## a-TiO2 with a surface OH coverage of 4.1 per nm², reaction OH* + BuSH → SBu* + H2O (BuSH = butanethiol), 1.46 nm² cell
r2SCAN+rVV10 results
remark: one patch of a glass that a learned potential made
d_Ti-S (new bond, product state): 2.64 Å